Calculated properties

## Sc2InS(11-20) surface (R3m), film 7.0 angstroms in thickness
r2SCAN+SOC results
E_vac − E_F: 2.96 eV

## Au5Zn2(001) surface (C2/c), film 7.3 angstroms in thickness
HSE12 results
E_vac − E_F: 4.89 eV

## TaMo2CN2(11-20) surface (P-6m2), film 4.3 angstroms in thickness
GGA-PBEsol results
E_vac − E_F: 4.22 eV

## Mn2Ni4Zn3 (C2/m), (001) surface, 22.1 Å film
AM05 results
E_vac − E_F: 3.85 eV

## Ta2Fe3Ga(10-10) surface (P63/mmc), film 4.2 angstroms in thickness
r²SCAN results
E_vac − E_F: 4.19 eV

## Ti2NbAl9 (Immm), (001) surface, 17.2 Å film
GGA-PBEsol results
E_vac − E_F: 4.45 eV

## TaPd2Cu(110) surface (P4/mmm), film 8.0 angstroms in thickness
r2SCAN+SOC results
E_vac − E_F: 4.52 eV

## Mn3Fe4Co2Ni(110) surface (Pmmm), film 8.0 angstroms in thickness
r²SCAN results
remark: doubtful
E_vac − E_F: 4.99 eV

## Sc2Pd2Ga (Immm), (100) surface, 6.4 Å film
r²SCAN results
E_vac − E_F: 3.94 eV

## D019 WIr3(10-11) surface, film 9.7 angstroms in thickness
LDA results
E_vac − E_F: 4.93 eV

## LiInF3(001) surface (P-1), film 13.2 angstroms in thickness
HSE results
E_vac − E_F: 5.39 eV

## NiS2, slab cut parallel to the (100) plane, thickness ≈ 9 Å
HISS results
E_vac − E_F: 5.14 eV